BLYP gives a (110) slab of body-centered cubic Li (thickness t = 12.1 Å) a work function of 2.79 eV. Measurements on Li (bcc, Im-3m) find a work function of 2.9 eV (polycrystal, field emission).
PBE gives a (10-10) slab of intermetallic NiAu in R-3m (thickness t = 4.9 Å) a work function of 5.16 eV.
r2SCAN gives the (010) surface of FeB-type TiSi in Pnma (9.1 Å film) a work function of 3.94 eV.
PBE+D3(BJ) gives a sheet of tungsten molybdenum telluride WMoTe4 in Pmn21 (3-layer) (remark: doubtful) a work function of 4.42 eV.
PBE predicts that a (001) slab of intermetallic Pt3Au in C2/c (thickness t = 9.1 Å) has a work function of 5.54 eV.
PBEsol gives the (100) surface of CoNiSi4 in C2/m (12.3 Å film) a work function of 4.94 eV.
PBE gives a (110) film of ZrC (about 8 Å thick) a work function of 3.48 eV.
PBE predicts that a (101) slab of anti-ThCr2Si2-type Ce2BiO2 in I4/mmm (thickness t = 3.9 Å) has a work function of 2.60 eV.
PBEsol gives a (11-20) slab of Ni2SSe in P-6m2 (thickness t = 3.5 Å) a work function of 4.84 eV.
RPBE predicts that a (100) slab of orthorhombic Ag3Sn (thickness t = 4.9 Å) has a work function of 4.20 eV.
PBEsol gives the (010) surface of TiPdSi2 in P21/m (7.0 Å film) a work function of 4.55 eV.
LDA gives a (100) slab of Ti2SiGe in C2/m (thickness t = 4.4 Å) a work function of 3.89 eV.
r2SCAN+SOC predicts that a (100) slab of titanium tungsten oxide TiWO4 in I-4m2 (thickness t = 5.8 Å) has a work function of 4.49 eV.
PBEsol gives a (010) slab of Nb2AsP in Imm2 (thickness t = 8.6 Å) a work function of 4.62 eV.
r2SCAN+SOC gives the (110) surface of ThS in Fm-3m (10.0 Å film) a work function of 3.03 eV. In experiments on ThS (Fm-3m), the work function is 3.4 eV (Richardson value, A = 100 A/cm2K2, thermionic emission).
PBEsol gives the (100) surface of epsilon-Ti2N in P42/mnm (7.4 Å film) a work function of 3.34 eV.
PBE predicts that the (001) surface of MnP-type VAs in Pnma (6.3 Å film) has a work function of 4.70 eV.
PBE gives a (100) film of intermetallic Y3Ag2 (thickness ~8 Å, Cu replacing the outermost Ag atoms) a work function of 3.29 eV.
PBE gives a (0001) film of WSi2 (about 9 Å thick, with Mo for the outermost W) a work function of 4.18 eV.
r2SCAN gives a (10-10) film of niobium nitride NbN (thickness ~10 Å, Mo replacing the outermost Nb atoms) a work function of 3.76 eV.
PBE gives a (001) slab of α-Fe (thickness t = 11.2 Å) a work function of 3.96 eV. Measurements on it find a work function of 4.68 eV (bcc, single crystal, (001) face).
PBE predicts that a (110) slab of iridium zinc aluminum boride Ir4ZnAlB4 in C2/m (thickness t = 11.3 Å) has a work function of 4.89 eV.
r2SCAN predicts that a (111) film of Au (thickness ~7 Å, Cu replacing the outermost Au atoms) has a work function of 4.65 eV.
PBE gives the (10-10) surface of NbReSi in P-62m (11.9 Å film) a work function of 4.46 eV.
PBEsol gives a (010) slab of hafnium titanium carbide Hf2TiC3 in Cmmm (thickness t = 13.5 Å) a work function of 4.29 eV.
PBEsol gives a (001) film of GeO2 (thickness ~9 Å, Te replacing the outermost O atoms) a work function of 5.77 eV.
PBE predicts that a (001) slab of intermetallic Ru2Rh in Cmcm (thickness t = 10.7 Å) has a work function of 5.12 eV.
r2SCAN predicts that a (010) slab of intermetallic AuCuSn8 in C222 (thickness t = 17.4 Å) has a work function of 4.10 eV.
PBE gives a (001) film of intermetallic Mo2Fe (~13 Å slab cut parallel to {110} of the cubic parent structure, with Re occupying the outermost Mo sites) a work function of 5.26 eV.
PBE predicts that a (100) slab of yttrium indium nitride YInN2 in P4/nmm (thickness t = 8.6 Å) has a work function of 3.80 eV.
PBEsol gives a (110) slab of intermetallic TiVMnFe in P4mm (thickness t = 8.1 Å) (remark: doubtful) a work function of 4.65 eV.
WC predicts that a (100) slab of FeB-type HfSi (thickness t = 10.2 Å) has a work function of 2.81 eV.